Simulation summary

Formula	Case	Method	Remark	Result
clean monoclinic HfO2(001) slab	surface O atom (bonded to H and 2 Hf; donating an H bond to Cl; 0.1 Å above the adsorbate-free surface's top heavy atom) beside reacted HCl (split into Cl (on Hf) and H (on O)), at a coverage of 0.95/nm²	r2SCAN+rVV10	the surface is metastable, as it has a lower form; other products may be lower	O-H bond distance 0.97 Å; length of the shortest oxygen–hafnium bond 2.08 Å; longest O-Hf bond distance 2.17 Å; H···Cl distance of the donated hydrogen bond 2.40 Å
yttrium–ruthenium neutral-atom pair in isolation	pair energy minus the sum of the isolated-atom energies, lowest state found	scalar-relativistic ωB97M-V	not checked against measurements	interatomic potential at 0.3 Å 10311.5 eV; interatomic potential at 0.35 Å 6986.4 eV; interatomic potential at 0.4 Å 4972.7 eV; interatomic potential at 0.45 Å 3493.2 eV; interatomic potential at 0.5 Å 2506.6 eV; interatomic potential at 0.6 Å 1402.6 eV
Si	complex formed by substitutional boron and a lattice vacancy (B_Si–V_Si), net spin moment: 0 μB for charge +1, 1 μB for charge 0	DFT-r2SCAN	-	total mass-weighted distortion ΔQ (+1/0) 3.04 amu^½ Å; max. atomic displacement, +1/0 0.30 Å
reaction Zr(N(CH3)2)4* + H* → Zr(N(CH3)2)3* + HN(CH3)2* on Si-terminated ZrSi2(021) (axes c < a < b)	-	rev-vdW-DF2	the saddle is only one stage's, and another may be higher; a much lower path may exist; DFT didn't follow the whole path	stretched Zr-N bond length in the TS geometry (bond breaking) 2.21 Å; TS N···H distance (bond formation) 1.58 Å; absolute value of the transition-state imaginary frequency, frozen slab 543 cm^-1; net charge on the adsorbate at the saddle point (Bader partitioning) -0.40 e; zero-point energy correction to the forward activation energy -0.09 eV
gaseous MoCl4(OH)⁻	triplet, anion of: tetrachloro(hydroxo)molybdenum	ωB97X-D3(BJ)	-	center-to-ligand d_min(Mo–Cl) 2.287 Å; maximum centre-to-ligand Mo–Cl distance 2.428 Å; internuclear separation R(Mo–O) 1.863 Å; min ∠Cl-Mo-Cl 90 °; largest angle subtended at Mo by two Cl atoms 176 °; Cl-Mo-O bond angle (min.) 84 °
Cl in place of Ni at the Σ = 5 (310) symmetric tilt grain boundary (tilt axis [001]) in fluorite NiSi2	substitutional at a Ni site 1.2 Å from the GB plane, one solute per 0.92 nm²	DFT-r2SCAN	not checked against measurements; the solute relaxes over 1 Å off that site	segregation energy relative to a substitutional site in bulk NiSi2 (negative = favorable segregation) -2.38 eV
gas-phase dissociative electron attachment e⁻ + VMe2 → VMe + CH3⁻	-	ωB97M-V//ωB97X-D3(BJ)	not checked against measurements	0 K thermochemical threshold energy 2.41 eV
polar dissociation of an isolated ReOCl3 molecule to ReCl3⁺ and O⁻ by electron impact	-	r2SCAN-D4//ωB97X-D3(BJ)	not checked against measurements	0 K thermochemical threshold energy 13.17 eV
a-In–Ga–Zn–O with cation ratio In:Ga:Zn = 2:1:1	Ga atom (bonded to 4 O; 2.70 Å from the defect) at an O vacancy (charge +2; the missing O was bonded to 1 In and 2 Ga; nearest metals In at 2.0 Å, Ga at 2.6 Å, Ga at 2.7 Å, Zn at 3.1 Å and Zn at 3.3 Å)	DFT-r2SCAN	such values missed their lab check; a learned potential made the glass	⁷¹Ga quadrupolar coupling constant C_Q 15.8 MHz; electric field gradient asymmetry parameter 0.69
uncovered (0001) face of ruthenium	C atom (in C8H24N4Ta; bonded to 3 H and N; one of 8 alike) of reacted Ta(NMe2)5 (split into C8H24N4Ta (on Ru) and C2H6N (on Ru)), at a coverage of 0.99/nm²	PBEsol ΔSCF on r2SCAN+rVV10 geometries	not checked against measurements; other products may be lower	C 1s core-level shift (CLS) referenced to C bonded to 3 H and N in a free Ta(NMe2)5 molecule, with the adsorbate-free substrate's work function added 0.21 eV
added Mg atom in a-MgSiO3	charge +2, Fermi level at the gap centre, ⟨lowest-energy site⟩ averaged over the simulation cells	PBEsol on r2SCAN geometries	not checked against measurements; a learned potential made the glass; the glass settled further in some cells	solution energy relative to bulk Mg -2.30 eV; E_sol vs. isolated Mg atom -4.02 eV
C14 ScRu2	cell and coordinates from the r²SCAN meta-GGA	LAK + Boltzmann transport with a constant mean free path	the same calculation in r2SCAN missed its lab check; a component's sign depends on the scattering that is assumed; so anisotropic that a polycrystal's value can lie far from the mean	295 K ordinary Hall coeff. (low field, B along a, − for electrons, + for holes) 2.14 ×10⁻¹⁰ m³/C; ordinary Hall resistivity per unit field ρH/B at 295 K for weak B along c (negative for electron-like conduction) -1.49 ×10⁻¹⁰ m³/C; direction-averaged ordinary low-field Hall coefficient RH at 295 K (negative for electrons) 0.932 ×10⁻¹⁰ m³/C
Si–H bond breaking by F⁻ attack on Si(GeH3)2F-H in water (cluster model for SiGe)	microsolvated by 3 extra waters, 1 mol/L etchant, associative route	ωB97M-V/SMD//B3LYP-D4	this method missed its lab check	reactant complex (RC) electronic energy relative to infinitely separated reactants -30.7 kJ/mol; electronic energy of the intermediate (IM, adduct) relative to the separated-reactant asymptote -66.6 kJ/mol; electronic energy of the second transition state (Si–H bond breaking with hydrogen transfer) with respect to the isolated reactants 42.8 kJ/mol; Eel(product complex) − Eel(separated reactants) -120.8 kJ/mol
amorphous indium zinc oxide with an atomic In:Zn ratio of 1:1	O atom (bonded to 2 In and 2 Zn; 2.92 Å from the defect) at interstitial H (charge +1; as a hydroxyl; nearest metals Zn at 2.4 Å, In at 2.5 Å, Zn at 2.6 Å, In at 2.6 Å and In at 2.7 Å)	LAK on r2SCAN geometries	such values missed their lab check; a learned potential made the glass	¹⁷O QCC (C_Q) 2.37 MHz
gas-phase reaction Hf(CH3O)(MeCp)2(CH3) + cyclo[NHSiH2NHSiH2] → Hf(cyclo[NSiH2NHSiH2])(CH3O)(MeCp)2 + CH4	second reactant: a molecular model of a silazane ring of two Si; surface modeled: silicon nitride	ωB97M-V//ωB97X-D3(BJ)	not checked against measurements; a structure keeps a stray imaginary mode	enthalpy of activation at 298 K (singlet pathway, from separated reactants) 60.5 kJ/mol
a-In–Ga–Zn–O with cation ratio In:Ga:Zn = 4:2:3	Ga atom (bonded to 5 O at 1.88 to 2.04 Å), defect-free, melt-quenched sample 4	HSE06 on r2SCAN geometries	such values missed their lab check; a learned potential made the glass	⁷¹Ga quadrupolar coupling constant C_Q 9.8 MHz